In experiments on Fe (Im-3m), the shear modulus is 81.4 GPa (α), the Young's modulus is 207 GPa (ingot iron) and the C11 is 226 GPa (α, 298 K). PBE predicts that Fe in Im-3m has an average DOS within approximately ±0.2 eV of the Fermi level of 0.970 states/eV per atom, an average vF of 3.888 10⁵ m/s, a spin polarization around the Fermi energy of 38.49 %, a G_Hill of 69.33 GPa, a Hill Young's modulus EH of 183.5 GPa and a C11 of 248.0 GPa.
PBE gives Fe2CoPt in Cmmm (cell parameters taken from Fe2CoNi) an average DOS within approximately ±0.2 eV of the Fermi level of 0.962 states/eV per atom, an average vF of 2.984 10⁵ m/s, a spin polarization around the Fermi energy of -23.40 % and a largest single-site spin moment (m_max) of 2.467 Bohr magnetons.